Computed values

rhombohedral La2MnAlO6 (space group R-3) was studied in MACE-MPA-0 (machine-learned potential), where its lowest optical phonon at the zone centre (negative if imaginary) equals -176.4 cm⁻¹.
Mn2Fe2Pd3 (space group Imm2) was studied in MACE-MPA-0 (machine-learned potential), where its lowest optical phonon at the zone centre (negative if imaginary) equals 62.52 cm⁻¹.
Within GGA-PBEsol, orthorhombic ordered In0.75Ga0.25P (space group Amm2) (+0.75% biaxial strain parallel to (001)) is found to have a lowest optical phonon at the zone centre (negative if imaginary) of 52.78 cm⁻¹.
tetragonal TaMnRh6 (space group P4/mmm) was studied in MACE-MPA-0 (machine-learned potential), where its lowest optical phonon at the zone centre (negative if imaginary) equals 104.2 cm⁻¹.